| Crystal | Symmetry | System | Theory | Remark | Q at fixed vacancy concentration [eV] |
|---|---|---|---|---|---|
| niobium trialuminide (NbAl3) | I4/mmm, No. 139 | vacancy-mediated migration of molybdenum, begun from Mo on an Al site and an Al vacancy, lowest pair configuration with Mo relocated to an Nb site | DFT (r2SCAN) | this method missed its lab check; an upper bound | 0.75 |
| titanium(IV) carbide (TiC) | Fm-3m, No. 225 | vacancy-mediated migration of hafnium, substitutional on the Ti site, paired with V_Ti | DFT (r2SCAN) | this method missed its lab check; a lower path may be missing | 5.81 |
| NbN | P-6m2 | Ta migration by the vacancy mechanism, on Nb's site, paired with a vacancy of Nb | DFT (r2SCAN) | this method missed its lab check | 3.15 |
| Ni2Al3 | P-3m1, No. 164 | vacancy-mediated migration of vanadium, substitutional on the Al site, paired with V_Al | RPBE on r2SCAN geometries | the same calculation in r2SCAN missed its lab check; an upper bound | 0.54 |
| Ti2AlC | P63/mmc | Ni migration by the vacancy mechanism, on Al's site, paired with a vacancy of Al | DFT (r2SCAN) | this method missed its lab check; a lower path may be missing | 0.73 |
| RuTi | Pm-3m, No. 221 | vacancy-mediated migration of calcium, substitutional on the Ti site, paired with V_Ti | DFT (r2SCAN) | this method missed its lab check; may not be converged with the cell's size; an upper bound | 2.58 |
| molybdenum hemicarbide (Mo2C) | Pbcn, No. 60 | vacancy-mediated migration of sodium, substituting for Mo, with an Mo vacancy partner, cell setting a < c < b | DFT (r2SCAN) | this method missed its lab check | 2.64 |
| NbC | Fm-3m | Ti migration by the vacancy mechanism, on Nb's site, paired with a vacancy of Nb | DFT (r2SCAN) | this method missed its lab check | 4.99 |
| TiAlN2 | I4_1/amd, No. 141 | vacancy-mediated migration of gallium, ordered alloy, substitutional on the N site, paired with a N vacancy | optB86b-vdW on r2SCAN geometries | the same calculation in r2SCAN missed its lab check | 2.65 |
| molybdenum monophosphide (MoP) | P-6m2, No. 187 | vacancy-mediated migration of hafnium, substitutional on the Mo site, paired with V_Mo | PBEsol on r2SCAN geometries | the same calculation in r2SCAN missed its lab check; a structure wasn't relaxed in its final electronic state; a saddle isn't fully relaxed | 4.12 |
| Ni2Si | Pnma | Fe migration by the vacancy mechanism, on Ni's site, paired with a vacancy of Ni, axes b < a < c | PBEsol on r2SCAN geometries | the same calculation in r2SCAN missed its lab check | 1.33 |
| titanium diboride (TiB2) | P6/mmm, No. 191 | vacancy-mediated migration of niobium, substitutional on the Ti site, paired with V_Ti | optB86b-vdW on r2SCAN geometries | the same calculation in r2SCAN missed its lab check; may not be converged with the cell's size | 6.94 |